First-principles data

YSc$_{3}$Si$_{6}$Ge$_{6}$ (Cm) | PET-OMat-S (machine-learned potential) | transverse speed of sound in a polycrystal: 3.309 km/s | elastic Debye temperature: 413.9 K